Computed values

Calculations on a carbon-for-oxygen substitution neighboring an oxygen-site vacancy in sapphire (Al2O3) (charge +1, spin 1/2, about C1 symmetry, nucleus: Al with 4 O at 1.77 to 2.03 Å and 1 C at 1.87 Å, 1.87 Å from the atom with the most spin) with r²SCAN on HSE06 geometries (remark: the isotropic part lacks core polarization) yield an a_iso(²⁷Al) of -36.6 MHz and a b(²⁷Al) = (A_∥ − A_iso)/2 of 2.67 MHz. With HSE, we obtain for an aluminum–nitrogen divacancy in wurtzite AlN (P6_3mc) (charge +3, spin 3/2, about Cs symmetry, nucleus: Al with 4 N at 1.87 to 1.89 Å, 1.89 Å from the atom with the most spin, mean of 2 alike, the lower in isotropic coupling's size of 2 such) (remark: a state with opposed spins is lower; the ground state is unsure; the isotropic part lacks core polarization) an a_iso(²⁷Al) of -9.28 MHz and a b(²⁷Al) = (A_∥ − A_iso)/2 of 0.34 MHz.